WRh3 (space group P63/mmc) (r2SCAN structure) was studied in LAK + Boltzmann transport with a constant relaxation time (remark: the same calculation in r2SCAN missed its lab check on Hall coefficients for a constant mean free path), where its low-field Hall coefficient R0 for H ∥ a at T = 295 K equals 3.83 ×10⁻¹⁰ m³/C, its RH (ordinary, B → 0, B ∥ c, T = 295 K, negative if electron-like) equals 9.85 ×10⁻¹⁰ m³/C and its ordinary Hall coefficient R0 in the weak-field limit at 295 K, averaged over directions (negative for electron-like carriers) equals 5.84 ×10⁻¹⁰ m³/C.
Within r2SCAN + spin-orbit coupling + Boltzmann transport with a constant mean free path, Zr3Cu2Zn (space group Fd-3m, #227) (r2SCAN structure) (remark: the same calculation in r2SCAN missed its lab check) is found to have an ordinary RH at 295 K (low-field limit, negative if electron-like) of -1.67 ×10⁻¹⁰ m³/C.